First-principles data

| Formula | System | Functional | Remark | Stable charge with the Fermi level at the VBM of In0.5Ga0.5As [e] | Stable charge with the Fermi level at the CBM of In0.5Ga0.5As [e] |
|---|---|---|---|---|---|
| an As dangling bond (backed by one As, one Ga and one In) with added SH near the interface of Al2O3 on As-terminated In0.5Ga0.5As(001) | 1.3 Å into the In0.5Ga0.5As from interface 2, the lower As-terminated (001) face of In0.5Ga0.5As against Al2O3 | HISS | one site in one model; shallow levels aren't counted; a lower structure may be missing; the passivant also bonds to other atoms; the passivant doesn't stay bonded at the defect; the defect moves or rebonds away from this site; a nearby site is lower; a lower state of another sort isn't counted; its depth differs with its charge | 0.00 | -2 |